## hydroxylated (001) surface of monoclinic ZrO₂ with 7.5 bridging OH groups per nm², N atom (in C6H18HfN3; bonded to 2 C and Hf, and to Zr of the surface) of the adsorbed product of the step O-H* + Hf(NMe2)4 → O-Hf(NMe2)3* + HNMe2, adsorbate coverage of 0.93 per nm²
r²SCAN+rVV10 results
remark: the product may have lower forms
N–C bond length: 1.47 angstrom
N–Hf bond length: 2.18 angstrom
N(adsorbate)-Zr(surface) bond distance: 2.52 angstrom
z coordinate relative to the highest non-hydrogen atom of the slab without adsorbate: 1.3 angstrom